Computed values

crystal; space group; functional; remark; formation energy referenced to the Cm phases of In₅As₃Sb₂ and Al₅As₃Sb₂ [meV atom⁻¹]
InAl₄As₃Sb₂; Cm; PBE+D3(BJ); doubtful: it includes the strain energy of another functional's geometry; 8.407